We ran r²SCAN on the fcc Ir(111) / 3.5 H atoms per nm² / fcc Ir(111) junction (listed from the bottom up, close-packed rows parallel, the two leads aligned) (remark: an idealized interface) and found that its Q_Bader/A of the H is -0.3 e/nm².